Crystal & Case & Functional & Remark & Result \\
\hline
pristine (100) surface of TiN & reaction SiMe2(NMe2)2 → C6H17N2Si* + H* (by C-H scission, on the surface's metal atoms; SiMe2(NMe2)2 = bis(dimethylamino)dimethylsilane), 1.16 nm² cell & r2SCAN+rVV10 & - & C–H separation at the saddle point for the bond that breaks 1.66 angstrom; lower bound on the imaginary frequency of the transition state 986 cm-1 \\
gaseous BH2(AsH3)⁺ & singlet, cation of: (arsine)dihydridoboron & ωB97X-D3(BJ) & - & Hirshfeld charge on B 0.27 e; Hirshfeld charge per terminal H on the central B atom 0.00 e; Hirshfeld charge on the arsine ligand 0.73 e \\
uncovered (111) face of rhodium & surface Rh atom (bonded to 9 Rh, and to N of the adsorbate; 0.3 Å above the adsorbate-free surface's top heavy atom; one of 3 alike) beside intact adsorbed HfCp(NMe2)3, coverage 1.01 per nm² & r2SCAN+rVV10 & - & d_min(Rh–Rh) 2.67 angstrom; longest Rh–Rh bond length 2.85 angstrom; Rh–N(ads) bond length 2.14 angstrom \\
bare Mo(110) & reaction aniline → C6H6N* + H* (by C-H scission), 1.12 nm² cell, gas at 10 Pa & transition-state theory on r2SCAN+rVV10 & this method missed its lab check on sticking probabilities; assumes that the H is carried off; with estimated vibrations & common logarithm of the net per-site reaction rate in s⁻¹ at 150 °C, competition from other reactions ignored 3.7; common logarithm of the net per-site reaction rate in s⁻¹ at 250 °C, competition from other reactions ignored 4.4; common logarithm of the net per-site reaction rate in s⁻¹ at 350 °C, competition from other reactions ignored 4.3; common logarithm of the net per-site reaction rate in s⁻¹ at 450 °C, competition from other reactions ignored 4.3 \\
beta-Si3N4 & Ag-on-Si substitution (Ag_Si), net spin 3 μB at charge 0 and 2 μB at charge -1 & HSE06 & such values missed their lab check & reorganization energy in charge state 0, from the optimized geometry of charge state -1 0.56 eV; Huang–Rhys factor in charge state 0, starting from the geometry of charge state -1 12; effective mode energy in charge state 0, one-dimensional 0/-1 configuration coordinate 35 meV; reorganization energy in charge state -1, from the optimized geometry of charge state 0 0.61 eV; Huang–Rhys factor in charge state -1, starting from the geometry of charge state 0 13; effective mode energy in charge state -1, one-dimensional 0/-1 configuration coordinate 37 meV \\
amorphous Al2O3 film surface with an areal OH density of 7.2/nm² & reaction C2H3O2* + H2O → AcOH + OH* at a full inhibitor layer of acetic acid (bound by AcOH + OH* → C2H3O2* + H2O; 5.4 per nm²), 1.11 nm² cell, gas at 10 Pa & transition-state theory on optB88-vdW//r2SCAN+rVV10 & r2SCAN+rVV10 missed its lab check on layers' densities and losses; a higher saddle may lie on the way; one patch of a glass that a learned potential made; the loss may only thin the layer; the slab has a lower form; the top comes before the co-reactant splits; with estimated vibrations & common logarithm of the net per-site reaction rate in s⁻¹ at 150 °C, competition from other reactions ignored -6.6; common logarithm of the net per-site reaction rate in s⁻¹ at 250 °C, competition from other reactions ignored -4.4; common logarithm of the net per-site reaction rate in s⁻¹ at 350 °C, competition from other reactions ignored -3.5; common logarithm of the net per-site reaction rate in s⁻¹ at 450 °C, competition from other reactions ignored -2.9 \\
clean (111) facet of Cu & bis(cyclopentadienyl)ruthenium adsorbed on a full inhibitor layer of aniline (bound by aniline → C6H6N* + ½ H2; 5.4 per nm²), 1.48 nm² cell & rev-vdW-DF2//r2SCAN+rVV10 & not checked against measurements & adsorption energy of the intact molecule, negative when bound -0.40 eV \\
α-cristobalite SiO2(101) with 4.9 single silanols per nm² & reaction Ta-O-H* + Hf(NMe2)4 → Ta-O-Hf(NMe2)3* + HNMe2 (next cycle's ligand exchange; following O-H* + TaCl5 → O-TaCl4* + HCl and then O-TaCl4* + H2O → O-TaCl3(OH)* + HCl and then O-TaCl3(OH)* + H2O → O-TaCl2(OH)2* + HCl and then O-TaCl2(OH)2* + H2O → O-TaCl(OH)3* + HCl and then O-TaCl(OH)3* + H2O → O-Ta(OH)4* + HCl; the grafted Ta is bonded to one O and one OH of the surface), 1.63 nm² cell & HSE06-D3(BJ)//r2SCAN+rVV10 & r2SCAN+rVV10 missed its lab check on barriers; no saddle was found & overall activation energy, largest rise from any state to a later one, with desorption included 0.72 eV \\
gas-phase reaction Ga(NEtMe)3 + NH3 → Ga(NH2)(NEtMe)2 + HNEtMe & - & ωB97M-V//PBE0-D3(BJ) & not checked against measurements & reaction enthalpy at 298 K -4.5 kJ mol⁻¹; G(products) − G(reactants) at 298 K and 1 bar -18 kJ mol⁻¹; G(products) − G(reactants) at 500 K and 1 bar -28 kJ mol⁻¹; G(products) − G(reactants) at 700 K and 1 bar -39 kJ mol⁻¹ \\
B_Nb defect 0.7 Å beneath the Si-terminated (10-12) surface of NbSi2 & B relaxes off the site & BEEF-vdW on rescaled rev-vdW-DF2 geometries & the same calculation in rev-vdW-DF2 missed its lab check on pure metals; metastable, as the impurity lies over 1 eV lower away from the site & formation energy of substitutional B at the Nb site relative to BH3(g) − 3/2 H2(g) and Nb(s) 2.32 eV \\
amorphous Ga-Zn oxide (Ga:Zn = 1:1) & O atom (neighbours Ga at 1.90 Å (which has 3 O), Zn at 1.93 Å (3 O), Zn at 2.03 Å (4 O), Zn at 2.22 Å (6 O); 2.54 Å from the defect) at an O vacancy (charge +1; the missing O was bonded to 2 Ga and 2 Zn; nearest metals Ga at 1.8 Å, Ga at 1.8 Å, Zn at 2.3 Å, Zn at 2.4 Å and Zn at 3.5 Å) & HSE06 on r2SCAN geometries & a learned potential made the glass; this form is never the stable one in HSE06 & l = 0 component of the spin population in the atom's PAW augmentation sphere 0.009 electrons; on-site p spin magnetisation within the PAW radius 0.080 electrons \\
amorphous InGaZnO4 quenched at 3 K/ps & Zn atom (bonded to 4 O at 1.88 to 2.09 Å), defect-free, quenched sample 7 & r2SCAN with semicore states & such values missed their lab check; a learned potential made the glass & ⁶⁷Zn NMR quadrupolar coupling parameter C_Q 23.7 MHz \\